Compound, Theory, Remark, Result
GaN(000-1)/Pt3Zn interface, r2SCAN with HSE06 band edges, this method failed its lab check, Schottky barrier to the conduction band 1.74 eV; Schottky barrier to the valence band 1.41 eV
tetragonal ZnGeP2(100) covered by orthorhombic SrBi2Ta2O9(100), r2SCAN+rVV10 with HSE06 band edges, -, hole barrier from SrBi2Ta2O9 into ZnGeP2 -2.85 eV; electron barrier from ZnGeP2 into SrBi2Ta2O9 -0.98 eV
orthorhombic FeSe2(101)/tetragonal KN3(112) interface, r2SCAN+rVV10, -, interface separation energy 0.41 J/m²; shortest film–substrate distance 2.00 Å; interface dipole Δ 1.53 eV
half-Heusler NbFeSb(100) covered by rock-salt MgO(100), r2SCAN+rVV10 with HSE06 band edges, -, hole barrier from MgO into NbFeSb -2.66 eV; electron barrier from NbFeSb into MgO 2.78 eV
InAs(001)/Mo3Ga interface, r2SCAN with HSE06 band edges, this method failed its lab check, Schottky barrier to the conduction band -0.43 eV; Schottky barrier to the valence band 0.68 eV
β′-NbRu(101)/zinc-blende ZnTe(100) interface, r2SCAN+rVV10, this method failed a lab check: work of separation, interface separation energy 1.76 J/m²
Hg0.1875Cd0.8125Te/MgTe on CdTe(001), HSE06+SOC, -, electron barrier from Hg0.1875Cd0.8125Te into MgTe 1.255 eV; hole barrier from Hg0.1875Cd0.8125Te into MgTe 0.761 eV; theoretical bandgap of Hg0.1875Cd0.8125Te 0.919 eV; theoretical bandgap of MgTe 2.935 eV
crystalline Ir3Au/a-HfO2, r2SCAN meta-GGA, a learned potential made the glass, metal work function after separation from the dielectric 5.485 eV; unrelaxed work of separation 1.338 J/m²
"crystalline W3Zn/a-HfSiO4, with 2 O/nm² at the interface", r2SCAN meta-GGA, a learned potential made the glass; this method failed its lab check, effective work function of the metal on the dielectric 4.381 eV
cubic CaSe(100)/tetragonal Cu2ZnSiTe4(001) interface, r2SCAN+rVV10, -, interface separation energy 0.68 J/m²; shortest film–substrate distance 2.41 Å; interface dipole Δ -0.77 eV
orthorhombic SrSi6N8(010)/trigonal SiO2(10-10) interface, r2SCAN+rVV10, -, shortest film–substrate distance 1.64 Å
crystalline W3Al on amorphous Al2O3 with 7 O/nm² between them, r2SCAN with HSE06 band edges, a learned potential made the glass; doubtful, Schottky barrier to the valence band 4.225 eV
Rh(111) on a rutile-type GeO2(100) substrate, r2SCAN+rVV10, -, vertical distance across the interface 1.93 Å
Cmcm FeAl6(100) on Fm-3m LaMg3(110), r2SCAN+rVV10, -, interface separation energy 2.11 J/m²; shortest film–substrate distance 2.70 Å; work function of FeAl6 minus that of LaMg3 0.36 eV
RhSb on AlGaAs2(110), r2SCAN meta-GGA, -, specific interfacial energy 0.68 J/m²
β-Ta2N(10-10)/orthorhombic BiVO4(010) interface, r2SCAN+rVV10, -, shortest film–substrate distance 2.06 Å; interface dipole Δ -0.72 eV
MAX-phase Ti2AlN(0001)/monoclinic Ga4GeO8(20-1) interface, r2SCAN+rVV10, -, shortest film–substrate distance 1.92 Å; interface dipole Δ -1.40 eV
AlB2-type ThNi2(10-10)/tetragonal GeO2(100) interface, r2SCAN+rVV10, this method failed a lab check: work of separation, interface separation energy 2.15 J/m²
tetragonal MgF2(100)/fluorite-type RaF2(110) interface, r2SCAN+rVV10, -, interface separation energy 0.67 J/m²; shortest film–substrate distance 1.90 Å; interface dipole Δ 0.98 eV
Cmcm SrSn(010) on P-6m2 InSe(0001), r2SCAN+rVV10, this method failed a lab check: work of separation, interface separation energy 0.73 J/m²
orthorhombic SrV2O6(101) covered by hexagonal MgTe(11-20), r2SCAN+rVV10 with HSE06 band edges, -, hole barrier from MgTe into SrV2O6 3.48 eV; electron barrier from SrV2O6 into MgTe 2.38 eV
LaSi on diamond(110), r2SCAN with HSE06 band edges, this method failed its lab check, Schottky barrier to the conduction band 4.29 eV; Schottky barrier to the valence band 1.01 eV
P63/mmc Ti3AlC2(0001) on Imma BaPbO3(110), r2SCAN+rVV10 with HSE06 band edges, this method failed a lab check: a barrier's change between two metals on one substrate, Schottky barrier to the conduction band -1.32 eV; Schottky barrier to the valence band 1.84 eV
hexagonal MoC(10-10)/orthorhombic LaYO3(100) contact, r2SCAN+rVV10 with HSE06 band edges, this method failed a lab check: a barrier's change between two metals on one substrate, Schottky barrier to the conduction band 2.93 eV; Schottky barrier to the valence band 3.43 eV